Calculations on CHCCHCCO on Rh(100) with rev-vdW-DF2 yield a d$_{min}$(C–Rh), adsorbate C to surface Rh of 1.99 Å, a carbon–hydrogen bond length in the adsorbate of 1.10 Å, a max. C-C bond length (adsorbate) of 1.46 Å and a carbon–oxygen bond length in the adsorbate of 1.19 Å.